Computed values

* hexagonal Ti3Co3Ge2Si (P-6, No. 174), -1.5% biaxial strain in the (10-10) plane: PBEsol lattice parameter c 3.673 Å, ρ 7.075 g/cm^3, nearest-neighbor distance averaged over all atoms 2.386 Å, minimum distance from Si to its nearest neighbors 2.277 Å, longest Si bond length in the first coordination shell 2.552 Å, relative change in the (10-10) interplanar spacing 1.380 %
* rhombohedral ScRuFe2O6 (R3, No. 146), +2.25% shear strain between [0001] and [11-20]: PBEsol maximum site-projected spin moment 3.504 Bohr magnetons, energy relative to the unstrained structure 0.583 meV atom⁻¹, shear stress τ 0.835 GPa
* tetragonal La2RuInO6 (I4/m, No. 87): MACE-MPA-0 (machine-learned potential) formation energy from the elements -2.38 eV/atom
* rhombohedral InGa4PSb4 (R3m, No. 160): PET-OMat-S (machine-learned potential) formation energy from the elements -0.11 eV/atom
* orthorhombic InSb (Immm, No. 71): revPBE DOS near EF (about ±0.2 eV) 0.394 states/eV per atom, avg. Fermi velocity vF 12.37 10⁵ m/s
* tetragonal ordered Cs0.5Rb0.5H (P4/mmm, No. 123): PBEsol static dielectric constant ε0 12.9
* cubic BaMn3Sn4O12 (Im-3, No. 204): PBE+U lattice parameter a 7.983 Å
* ScSbSeTe2, sheet: PBEsol (remark: doubtful) electron affinity χ 4.88 eV
* Ho2FeTcO6 (I4/m): PBE+U formation energy from the elements -2.70 eV/atom
* hexagonal SrPtSb (P-6m2, No. 187), on the lattice of BaPtSb: PBEsol (remark: without LO-TO splitting) highest phonon wavenumber at q = 0 (without LO–TO splitting) 178 cm-1
* rhombohedral Zr2Si3C3Sn2 (R3m, No. 160): LDA volume per atom 15.9 A^3/atom
* WMoTe4, sheet, +1.6% biaxial strain in its plane: PW91 reciprocal of the direction-averaged inverse hole effective mass 0.504 mₑ, energy relative to the unstrained structure 5.461 meV atom⁻¹, mean normal membrane stress (tension positive) 1.564 N/m
* Sb3AsSe3 (R3m), on the lattice of Tl3AsSe3: WC theoretical energy gap 0.25 eV
* InGaS2 (P-6m2), on the lattice of InGaSe2: PET-OMAD-S+D3(BJ) (machine-learned potential) bulk elastic modulus 14 GPa
* alpha-AlH3: PBE ρ 1.457 g/cm^3, nearest-neighbor distance averaged over all atoms 1.723 Å, lattice parameter a 4.475 Å, lattice parameter c 11.83 Å, average of the 6 shortest interatomic distances from the Al site 1.723 Å; vs observed: density = 1.48 g/cm³, a = 4.449, c = 11.804 Å (α)
* trigonal ordered BiTe0.5Se0.5 (P3m1, No. 156): PBE+D3(BJ) (remark: doubtful: the gap is so narrow that the bands may be crossed or inverted) theoretical lowest direct band-gap energy E_dir 0.172 eV